{"formula": "tongbaite (chrome carbide)", "xc": "r2SCAN meta-GGA", "Cr 3d partial density of states at the Fermi level per eV per Cr atom": 0.69, "C 2p partial density of states at the Fermi level per eV per C atom": 0.099}
{"formula": "AlGaTi", "sg": "No. 63", "xc": "r2SCAN meta-GGA", "Ti 3d partial density of states at the Fermi level per eV per Ti atom": 1.15, "Ga 4s partial density of states at the Fermi level per eV per Ga atom": 0.034, "Ga 4p partial density of states at the Fermi level per eV per Ga atom": 0.22, "Al 3p partial density of states at the Fermi level per eV per Al atom": 0.20}
{"formula": "Bi3Y", "sg": "No. 25", "xc": "r²SCAN+rVV10", "Y 4d partial density of states at the Fermi level per eV per Y atom": 0.025, "Bi 6s partial density of states at the Fermi level per eV per Bi atom": 0.009, "Bi 6p partial density of states at the Fermi level per eV per Bi atom": 0.085}
{"formula": "Mg2ScSn", "sg": "No. 123", "xc": "r2SCAN meta-GGA", "Sc 3d partial density of states at the Fermi level per eV per Sc atom": 0.88, "Sn 5s partial density of states at the Fermi level per eV per Sn atom": 0.002, "Sn 5p partial density of states at the Fermi level per eV per Sn atom": 0.13}
{"formula": "CrPd15In4", "sg": "P4/mmm", "xc": "r2SCAN meta-GGA", "Cr 3d partial density of states at the Fermi level per eV per Cr atom": 1.13, "Pd 4d partial density of states at the Fermi level per eV per Pd atom": 0.73, "In 5s partial density of states at the Fermi level per eV per In atom": 0.15, "In 5p partial density of states at the Fermi level per eV per In atom": 0.15}
{"formula": "Rh3PtGa", "sg": "C2/c", "xc": "r2SCAN meta-GGA", "Rh 4d partial density of states at the Fermi level per eV per Rh atom": 1.35, "Pt 5d partial density of states at the Fermi level per eV per Pt atom": 0.89, "Ga 4s partial density of states at the Fermi level per eV per Ga atom": 0.036, "Ga 4p partial density of states at the Fermi level per eV per Ga atom": 0.16}
{"formula": "CuPd3", "sg": "No. 44", "xc": "r2SCAN meta-GGA", "Pd 4d partial density of states at the Fermi level per eV per Pd atom": 1.21, "Cu 3d partial density of states at the Fermi level per eV per Cu atom": 0.23}
{"formula": "Al3Au5Zn2", "sg": "No. 2", "xc": "r2SCAN meta-GGA", "Au 5d partial density of states at the Fermi level per eV per Au atom": 0.070, "Zn 3d partial density of states at the Fermi level per eV per Zn atom": 0.006, "Al 3p partial density of states at the Fermi level per eV per Al atom": 0.33}